At the r2SCAN+rVV10 level, an F atom (in HF; bonded to H; accepting 2 H bonds from N, donating an H bond to N) of reacted ClF3 (split into ClF2 (with no bond to the surface) and F (on H)) on NH2-terminated AlN(0001) with NH3 replacing NH2 on one in four of the top Al atoms (surface coverage 1.00 nm⁻²) (remark: the slab has an unscreened polarization field; other products may be lower) shows a fluorine–hydrogen bond length of 1.17 angstrom, a closest H···acceptor contact distance in hydrogen bonds received from N–H groups of 1.61 angstrom, a H···A contact length of the donated hydrogen bond (A = N) of 2.23 angstrom and a z − z(top heavy atom of the adsorbate-free surface) of 1.6 angstrom.